Calculated properties

glassy InGaZnO<sub>4</sub>, O atom (neighbours Ga at 1.85 Å (which has 4 O), Zn at 1.87 Å (3 O), Zn at 1.95 Å (4 O); 3.82 Å from the defect) at an O vacancy holding one H (charge +1; as H on metal; the missing O was bonded to 2 In and 1 Zn; nearest metals In at 2.0 Å, In at 2.2 Å, Zn at 2.6 Å, Ga at 3.4 Å and Ga at 3.6 Å) by r2SCAN meta-GGA (remark: such values missed their lab check; a learned potential made the glass; includes a lasting rearrangement of the glass) => quadrupole coupling C_Q of ¹⁷O 4.33 MHz, field-gradient asymmetry η 0.18